crystal & system & method & calculated maximum bandgap in the neighbourhood of the Fermi energy [eV] & calculated energy separation between the highest filled and lowest empty states [eV] & net spin magnetisation per cell [Bohr magnetons] & maximum local spin moment [Bohr magnetons] \\
\hline
MgVI$_{4}$ & neutral I vacancy (Vac$_\text{I}$) (next to 2 Mg and 1 V) in a sheet, 36-atom cell & HSEsol & 1.427 & 1.427 & 19 & 2.975 \\